First-principles data

At the HSE level, the point defect Bi_{Ti} in anatase (TiO2) (charge 0, spin 1/2, about D2d symmetry, nucleus: Ti with 6 O at 1.89 to 2.04 Å, 3.85 Å from the atom with the most spin, mean of 4 alike) (remark: this charge is never the stable one) shows an isotropic hyperfine parameter a for ⁴⁷Ti of 0.36 MHz, an A_dip(⁴⁷Ti) (A∥ = A_iso + 2A_dip) of 0.43 MHz, a CQ(⁴⁷Ti) of -22.6 MHz, an EFG asymmetry parameter η of 0.47, a net unpaired spin inside the atomic Voronoi polyhedron of 0.018 electrons and a p-projected spin magnetization within the atom's PAW sphere of 0.001 electrons.